First-principles data

Within SevenNet-l3i5 (machine-learned potential), tin telluride (F-43m, No. 216) is found to have an energy relative to the NiAs type structure of 199.6 meV/atom.